Task: estimate the HSE06 result for CdSe in Fm-3m.
Answer: theoretical band-gap energy 0.35 eV
As measured, CdSe (hexagonal, P63mc) has a band gap of 1.75 eV.

Task: estimate the r2SCAN result for LiBa2Sr2AgSc2HfO8Te2 in I-4m2.
Answer: magnetic moment 0.00 μB/atom